Computed values

ZrTiN (Pmn21) by PBEsol => volume per atom 13.9 Å³ per atom
Ir3WO8 (Immm) by PBEsol => heat of formation -1.16 eV/atom
PbCd2HgSe4 (I-42m) by SOGGA => C33 54.42 GPa, C44 3.24 GPa, highest Gamma-point phonon wavenumber of the calculated cell 177.8 1/cm, Poisson's ratio (Hill) 0.450, longitudinal wave speed c_L in a polycrystal 2.894 km/s, polycrystalline shear wave velocity 0.874 km/s
Sc3Cu2Zn3 (P-62m), mercury at the zinc position, 1 in 9 by r2SCAN => substitutional energy -0.17 eV
VCo3Si5 (I-4m2), nickel at the cobalt position (next to 8 Si), 1 in 12 by r²SCAN+rVV10 => substitutional energy -0.34 eV
Mg6ZnAl (C2/m) by SCAN => average DOS within approximately ±0.4 eV of the Fermi level 0.364 states/eV per atom
1T-silicon ditelluride by rev-vdW-DF2 (remark: doubtful) => average DOS within approximately ±0.4 eV of the Fermi level 0.415 states/eV per atom
cubic Laves phase TaCr2, copper at the tantalum position, 1 in 8 by PBEsol => substitutional energy 1.61 eV
Ga3P2As (P3m1) by DD-RSH-CAM => theoretical maximum bandgap in the neighbourhood of the Fermi energy 1.843 eV, theoretical gap between the highest occupied and lowest unoccupied levels 1.843 eV
MnFeSi (P-62m), (10-10) surface, 21.8 Å film by r2SCAN => average DOS within approximately ±0.2 eV of the Fermi level 0.561 states/eV per atom, spin polarisation near the Fermi level -45.63 %, maximum spin magnetic moment on a single atom 3.689 μB
Si2GeSn (Fmm2), (010) surface, 19.4 Å film, hydrogen-capped by LDA => CBM depth below vacuum 4.20 eV
BaCaZn(0 1 0) surface (C2/m), 6.7 Å film by r²SCAN+SOC => vacuum work function 2.45 eV